Calculated properties

According to r²SCAN, the (101) surface of Ti4NbGa3 (I4/mcm) (9.0 Å film) has a magnetic moment per atom of 0.41 μB per atom.
At the PBEsol level, a Ni_Co center (site 2 of 2) in Co₂FeMn (I4̄m2, No. 119) (10% Ni substitution) (remark: doubtful) shows a density of states within about 0.4 eV of the Fermi energy of 1.183 states/eV per atom, a DOS spin polarization near EF of -22.71 %, a total magnetization of the cell of 6.625 μ_B and a largest single-site spin moment (m_max) of 2.289 μ_B.
According to HISS, USb (Fm3̄m, No. 225) has a computed band gap of 0.00 eV. Experiment gives it a band gap of 0 eV (NaCl type, metallic, no gap).
At the HSE06 level, the (11-20) surface of HfCuZn (P-6m2) (10.7 Å film) (remark: doubtful: it includes the strain energy of another functional's geometry) shows a specific surface energy of 1.77 J/m^2.
At the PBEsol level, TiSi (C2/c, No. 15) shows a density of states within about 0.4 eV of the Fermi energy of 0.454 states/eV per atom, a G_VRH of 98.73 GPa, a Hill Young's modulus EH of 244.4 GPa, a ν_VRH of 0.238, a longitudinal sound velocity vl (polycrystalline) of 8.127 km/s and a transverse sound velocity vt of the polycrystalline aggregate of 4.766 km/s. Measurements on TiSi (Pnma) find a Young's modulus of 214.84 GPa.
According to HSEsol, Al₃CuAg₄ (P2/m, No. 10) has a computed band gap of 0.00 eV.
According to LDA, the (010) surface of SnGe2SeTe2 (Cm) (4.2 Å film) has a VBM depth below vacuum of 4.80 eV.
At the r²SCAN level, c-TiS₂ shows a lattice parameter a of 9.809 Å, a ρ_calc of 3.152 g/cm^3, an average nearest-neighbor distance ⟨dNN⟩ of 2.428 Å and an avg. distance from Ti to its 6 NNs of 2.428 Å. Measurements on TiS2 (C6, P-3m1) find a density of 3.27 g/cm³.
According to MGGAC, AuLaAs (P3m1, No. 156) has a density of states within about 0.4 eV of the Fermi energy of 0.536 states/eV per atom.
According to HSE06, an Ir_Pd center in PdSe₂ (Pbca, No. 61) (1 out of 8) has a computed HOMO-LUMO gap of 0.000 eV.
According to r2SCAN+SOC, Al substituting for Ge (4-fold site) in Y2Co4GaGe3 (C222) (1 in 9) has a density of states within about 0.4 eV of the Fermi energy of 0.731 states/eV per atom.
According to PBEsol, GeSc₂Te₄(100) (I4̄m2, No. 119) (t_film = 5.8 Å) has a specific surface energy of 0.27 J/m^2.
According to r²SCAN, a V_H⁰ center in a sheet of YHBrI (36-site supercell) (remark: doubtful) has an electron affinity of 3.28 eV.
At the PBEsol level, Ni₂PdCo(112̄0) (P3m1, No. 156) (t_film = 6.4 Å) shows a density of states within about 0.2 eV of the Fermi energy of 1.416 states/eV per atom, a DOS spin polarization near EF of -75.88 % and a largest single-site spin moment (m_max) of 2.011 μ_B.
According to r2SCAN+rVV10, Al₄Cu₅ (I4/mmm, No. 139) has a density of states within about 0.4 eV of the Fermi energy of 0.282 states/eV per atom.
At the HSE06 level, Ag₂AsSe₃ (Imm2, No. 44) (remark: doubtful: it includes the strain energy of another functional's geometry) shows an E_form of -0.14 eV/atom.